DFT-PBEsol run on TaTe4 (tantalum telluride) (C2/c, #15), Ag at the Ta position (Ag_Ta), sublattice concentration 1/6 (remark: doubtful) finished: substitutional energy = 2.5 eV
GAM run on Ti-Nb compound TiNb8 (I4/mmm, #139), Ta at the Nb position (Ta_Nb) (next to 6 Nb and 2 Ti), sublattice concentration 1/24 finished: electronic DOS in a window of about ±0.4 eV centered on the Fermi energy = 1.526 states/eV per atom